r2SCAN+D4 gives rhombohedral C2 La3 (space group #166) an average volume per atom of 25.7 Å3/atom.

HSE06 hybrid DFT gives monoclinic O32 Sr3 V12 Zn1 (space group #8) an average volume per atom of 13.8 Å3/atom.

r2SCAN+rVV10 predicts that hexagonal Ge1 Te1 Zr2 (space group #194) (no spin) has an average volume per atom of 22.4 Å3/atom.

r2SCAN meta-GGA gives hexagonal Dy1 Pb1 Pd1 (space group #189) an average volume per atom of 22.4 Å3/atom.

r2SCAN+rVV10 predicts that MgHgSeS (space group P3m1) has an average volume per atom of 25.7 Å3/atom.

r2SCAN meta-GGA gives Ba4ZnO (space group R-3m) an average volume per atom of 40.0 Å3/atom.

r2SCAN meta-GGA gives NaAg11V12F72 (space group C2/m) an average volume per atom of 14.6 Å3/atom.

r2SCAN meta-GGA gives Hf6Zr30C36O (space group Pm) (no spin) an average volume per atom of 12.9 Å3/atom.